Calculated properties

| Compound | Space group | System | Method | Root-mean-square displacement of Sn along one axis at 298 K by a learned potential [Å] |
|---|---|---|---|---|
| W4SnB2 | I4/mcm | element: Sn | PET-MAD, harmonic, on a structure that the potential relaxed and DFT didn't | 0.063 |